First-principles data

Task: estimate the PBEsol result for a neutral Zn-on-Be antisite in BeZnSe2 (Pmc21) (32-atom cell, from the pure elements).
Answer: defect formation energy 0.31 eV

Q: What does vdW-DF-C09 give for the (110) B2 CsH surface (7.9 Å thin film)?
A: The E_vac − E_VBM is 2.50 eV.

Task: estimate the r2SCAN result for the (100) Cu₃Ge surface (I4/mmm) (11.0 Å thin film).
Answer: ⟨dNN⟩ 2.515 Å, extent of the slab's atomic coordinates along the surface normal 9.400 Å and closest atom–atom distance 2.454 Å

Q: What does HSE06 give for a neutral Ga vacancy defect (Vac_Ga) (site 6 of 7) in Ga₇PAs₆ (Cm) (42 atoms per supercell) (remark: doubtful)?
A: The net μ_spin per cell is 0.500 μB and the maximum site-projected spin moment is 0.113 μB.

Task: estimate the PET-MAD-S 1.6 (machine-learned potential) result for Sc₄BiTe₃ (Cmmm).
Answer: bulk elastic modulus 62 GPa

Task: estimate the r2SCAN result for TaW₃ (P4/mmm).
Answer: a 4.518 Å and c lattice constant 3.195 Å

Task: estimate the PET-OMat-S (machine-learned potential) result for the (100) SrAuZn₃ surface (I4mm) (6.4 Å thin film).
Answer: γ_surf 0.67 J/m2

Q: What does r2SCAN+D3(BJ) give for a neutral Se vacancy (site 1 of 2) in a sheet of ReSeTe (36-atom cell)?
A: The calculated largest gap near EF is 0.504 eV and the calculated E_gap (HOMO-LUMO) is 0.504 eV.